DFT results

compound	case	method	shortest bond from adsorbate O to surface W [Å]
MeOH adsorbed on bare W(110)	coverage 0.88 per nm², intact	RPBE	2.33